Calculated properties

According to RPBE, B at the Σ11 (113)[1-10] symmetric tilt grain boundary in fcc Au (one solute atom per 0.71 nm²) (remark: the same calculation in r2SCAN missed its lab check) has an energy change on moving the solute from an interstitial site in bulk Au to the most stable segregation site of -0.29 eV.